Calculated properties

| Compound | Symmetry | System | Functional | Result |
|---|---|---|---|---|
| Rh2 Sr1 | P6_3/mmc | - | r2SCAN | volume 18.9 A^3/atom |
| Cs1 Fe2 Se2 Te1 | Cmcm | - | r2SCANh | theoretical bandgap energy 1.84 eV |
| Ba1 Cr1 Cs1 F5 | I4/mmm | - | r2SCAN+U+rVV10 | energetic preference for ferromagnetism over the lowest-lying alternative ordering -85 meV per magnetic atom |
| Al2 Ce2 Co15 | R-3m | - | r2SCAN | D_calc 8.19 g/cm^3; energy above the convex hull of competing phases 44 meV per atom; atomisation energy per atom 4.64 eV per atom; density of states at the Fermi level 0.74 per eV per atom |
| Be2 P2 Sr1 | I4/mmm | - | r2SCAN+rVV10 | D_calc 3.34 g/cm^3; atomisation energy per atom 4.21 eV per atom |
| Ir1 Ni1 O5 Sr2 | P4/mmm | spin polarization neglected | r2SCAN | volume 12.8 A^3/atom |
| Lu1 Na1 O2 | R-3m | - | G₀W₀@r2SCAN | theoretical smallest vertical QP gap minus fundamental QP gap (G₀W₀ without e–h interaction) 0.00 eV |
| AlB2-type ThNi2 | - | - | r2SCAN | magnetic moment 0.00 μB per atom |